r²SCAN on r²SCAN+rVV10 geometries gives an N atom (in C12H31MoN4, which has no bond to the surface; bonded to H, 2 C and Mo) of reacted Mo(NtBu)2(NMe2)2 (turned into C12H31MoN4 (with H from the slab, with no bond to the surface)) on H-covered Ru(0001) (θ = 1 ML, fcc sites) (coverage 0.63 × 10¹⁴ cm⁻²) (remark: other products may be lower) a ground-state partial charge on N from Bader analysis of -1.22 e. r²SCAN on r²SCAN+rVV10 geometries gives a surface N atom (bonded to 5 Ta, and to Ti of the adsorbate; 0.6 Å below the adsorbate-free surface's top heavy atom) beside intact adsorbed Ti(OiPr)4 on clean, distorted cubic TaN(100) surface (coverage 0.65 × 10¹⁴ cm⁻²) (remark: the thin slab distorts; the surface is metastable, as it has a lower form) a ground-state partial charge on N from Bader analysis of -1.82 e and a final-state Bader charge of N, including the core-hole charge of -1.50 e. r²SCAN on r²SCAN+rVV10 geometries gives an N atom (in CH5InN; bonded to 2 H and In; accepting an H bond from O) of the adsorbed product of the step O-InMe2* + NH3 → O-InMe(NH2)* + CH4 (earlier: InMe3 binds at O-H and loses Me as CH4) on α-cristobalite SiO2(101) with 4.9 single silanols per nm² (coverage 0.61 per nm²) (remark: the product may have lower forms) a ground-state partial charge on N from Bader analysis of -1.32 e, a final-state Bader charge of N, including the core-hole charge of -1.24 e and a ΔN$_{Bader}$ of the adsorbate (core-hole state minus ground state, overestimates charge transfer) of 0.19. r²SCAN on r²SCAN+rVV10 geometries predicts that a surface N atom (bonded to 3 Ga, and to Al of the adsorbate; 0.2 Å above the adsorbate-free surface's top heavy atom; one of 2 alike) beside reacted AlMe2Cl (split into CH3AlCl (on Ga and N) and CH3 (on Ga)) on bare GaN(10-10) (coverage 1.01 per nm²) (remark: other products may be lower) has a ground-state partial charge on N from Bader analysis of -1.80 e, a final-state Bader charge of N, including the core-hole charge of -1.45 e and a range (max − min) of N 1s shifts over like atoms in the initial-state approximation of 0.24 eV.